1. Mg₃CdHf₄Pd₆ [#6]: DFT (r2SCAN) mean distance between the Pd site and its first-shell neighbors 2.905 angstrom
2. Pd₅CoCu₄Bi₂ [#8]: DFT-PBEsol mean distance between the Pd site and its first-shell neighbors 2.748 angstrom